{"formula": "MgO", "sg": "Fm-3m", "case": "+0.8% uniaxial strain along [001]", "xc": "DFT (PBE)", "calculated direct gap Eg,dir [eV]": 4.702, "experimental value": "unstrained MgO (Fm-3m): band gap = 7.6 eV"}